Simulation summary

Compound; Method; Remark; Formation energy referenced to solid Ni and gas-phase CH₄, HCl and H₂ [eV]
Ni(CH₃)Cl(ads) on NiAl(110) with Al/Ni termination; RPBE//rev-vdW-DF2; the same calculation in rev-vdW-DF2 missed its lab check; 0.59